Calculated properties

Compound; Case; Theory; Remark; Initial-state part of the C 1s shift (relative to C bonded to 3 H and S in gaseous MeSH) [eV]
bare Ge(100) p(2×2) surface with tilted dimers; C atom (bonded to 3 H and S) of intact adsorbed MeSH, adsorption density 0.78 nm⁻²; r2SCAN ΔSCF on r2SCAN+rVV10 geometries; not checked against measurements; 1.28